- CH3 adsorbed on Mo(110) precovered with 1.1 PhMe per nm², 1.75 nm² cell: rev-vdW-DF2 (remark: this method missed its lab check on clean surfaces; the clean surface's cell may differ in width) coverage-induced change in adsorption energy from the clean surface (positive if weaker) 0.03 eV
- nitrogen adatom on the Ir(111) surface precovered with 1.9 hfac per nm², 1.61 nm² cell, hfac: hexafluoroacetylacetonate: optB88-vdW//rev-vdW-DF2 (remark: the same calculation in rev-vdW-DF2 missed its lab check on clean surfaces; the clean surface's cell may differ in width) coverage-induced change in adsorption energy from the clean surface (positive if weaker) 0.09 eV
- RuCl2(CO)3 adsorbed on Ru(0001) with an O precoverage of 7.9 nm⁻², supercell area of 1.02 nm²: RPBE//rev-vdW-DF2 (remark: the same calculation in rev-vdW-DF2 missed its lab check on clean surfaces; an adsorbed state may be short-lived; it may split as it lands) coverage-induced change in adsorption energy from the clean surface (positive if weaker) 2.36 eV
- (CH<sub>3</sub>)<sub>3</sub>CNH<sub>2</sub>* on Rh(111) with C5H5 preadsorbed at 1.9 nm⁻², 1.57 nm² cell: r2SCAN+rVV10//rev-vdW-DF2 (remark: the same calculation in rev-vdW-DF2 missed its lab check on clean surfaces; the slab's lower magnetic state isn't used; the clean surface's cell may differ in width) coverage-induced change in adsorption energy from the clean surface (positive if weaker) 0.22 eV
- Si<sub>2</sub>Cl<sub>6</sub>/Mo<sub>3</sub>Si(110) (Si termination, CO precoverage 3.0 nm⁻²), 1.35 nm² cell: RPBE//rev-vdW-DF2 (remark: the same calculation in rev-vdW-DF2 missed its lab check on clean surfaces; it binds differently on the clean surface) coverage-induced change in adsorption energy from the clean surface (positive if weaker) -0.50 eV